Calculated properties

* otherwise H-covered Si(001) with a (2×1) reconstruction, reaction GaCl3(g) → GaCl2* + Cl* (dissociative adsorption) at the two atoms of one dimer (bare Si and bare Si), A = 2.36 nm² per surface cell: r2SCAN+rVV10 length of the new Ga-Si bond in the product 2.37 Å, length of the new Cl-Si bond in the product 2.11 Å